Simulation summary

formula	method	remark	doping limit in cm⁻³ (log10)
AlSb, doped with 10^17.9 cm⁻³ Zn, grown at 520 °C with anion share 0.5	VASP (PBEsol)	in holes, at the solubility limit	20.06